Compound & Symmetry & Method & Result \\
\hline
Zn2ScAl3O8 (zinc scandium aluminum oxide) & Cm, no. 8 & PBEsol & electron effective mass 0.37 m0 \\
PbSnHgTe3 (lead tin mercury telluride) & Imm2, no. 44 & HSE06 & calculated electronic band gap 0.00 eV \\
Li2HgSnS2Te2 & Fmm2, no. 42 & B3PW91 & calculated electronic band gap 1.51 eV \\
YNiAl4Ge2 (yttrium nickel aluminum germanide) & R-3m, no. 166 & PET-OMat-S (machine-learned potential) & heat of formation -0.48 eV/atom \\
Ni3Ag2Al & C2/m & r²SCAN & heat of formation 0.01 eV/atom \\
intermetallic La2Pd3CuAl4 & P-4m2, no. 115 & PET-OMAD-S (machine-learned potential) & average volume per atom 19.0 Å^3/atom \\
2H-Si & - & LDA & energy relative to the P43212 phase -115.5 meV/atom \\
Ga3BAs4 & P3m1, no. 156 & PBEsol & calculated electronic band gap 0.00 eV \\